Simulation summary

r²SCAN gives Mn3Fe9Si4 (Amm2) a formation energy of -0.2 eV per atom.

r²SCAN predicts that Al3 Ga5 O14 Pt1 (No. 1) has a formation energy of -2.3 eV per atom.

r2SCAN+rVV10 predicts that Sb7 Te1 (No. 12) has a formation energy of 0.0 eV per atom.

r²SCAN predicts that Au2 Hf1 (No. 139) (no spin) has a formation energy of -0.6 eV per atom.

HSE gives Ga1 K1 Se4 Zr1 (No. 12) a formation energy of -1.2 eV per atom.

r2SCAN+rVV10 predicts that As3 Ba3 Ca2 (No. 193) has a formation energy of -1.2 eV per atom.

r²SCAN predicts that Ag10 Ba1 La1 (No. 47) has a formation energy of -0.2 eV per atom.

r2SCAN+rVV10 predicts that Mg1 N2 Sn1 (No. 115) has a formation energy of -0.5 eV per atom.

r²SCAN predicts that B4 Ni1 Sc1 (No. 139) has a formation energy of -0.5 eV per atom.

r2SCAN+rVV10 predicts that Bi2 Ca1 Mg4 Te2 (No. 164) has a formation energy of -0.8 eV per atom.

In the lab, ScH2 (Fm-3m) shows a formation enthalpy of -208 kJ/mol. r²SCAN predicts that fluorite-type ScH2 (No. 225) (no spin) has a formation energy of -0.7 eV per atom.

r2SCAN+rVV10 predicts that I3 La2 Li1 (No. 139) has a formation energy of -1.2 eV per atom.

r²SCAN predicts that type-I clathrate Ge (Pm-3n) has a formation energy of 0.1 eV per atom.

GGA-PBEsol predicts that KHf2TiN4 (Pm) has a formation energy of -1.5 eV per atom.

r2SCAN+rVV10 gives Sn2TeSe (R3m) a formation energy of -0.4 eV per atom.

r²SCAN gives Au2 Hf1 Ir2 Sc2 (No. 139) a formation energy of -0.9 eV per atom.

r²SCAN gives Sc5Hf3 (Amm2) a formation energy of 0.0 eV per atom.

r²SCAN gives Al6F19 (P1) a formation energy of -3.7 eV per atom.

PBE0 gives ZrTcC2 (Pnma) a formation energy of -0.3 eV per atom.

r²SCAN gives I1 Ni2 Sm2 (No. 194) a formation energy of -0.7 eV per atom.

r²SCAN predicts that Ba24 Mo1 O32 Ta1 Zr2 (No. 123) has a formation energy of -2.9 eV per atom.

HSEsol predicts that Ag1 In17 S36 Sb6 (No. 6) has a formation energy of -0.5 eV per atom.

r²SCAN gives Al1 Co1 Fe1 Si1 (No. 216) a formation energy of -0.4 eV per atom.

r2SCAN+rVV10 predicts that Mg3 S4 V1 (No. 166) has a formation energy of -1.6 eV per atom.